a collision-limit estimate on CCSD(T)//PBE0-D3(BJ) predicts that the gas-phase reaction SiCl3(OMe) → SiCl2(OMe) + Cl (remark: not checked against measurements) has a log10 k<sub>∞</sub> (s⁻¹), upper bound, 200 °C of -33.9, a log10 k<sub>∞</sub> (s⁻¹), upper bound, 300 °C of -24.9 and a log10 k<sub>∞</sub> (s⁻¹), upper bound, 400 °C of -18.6.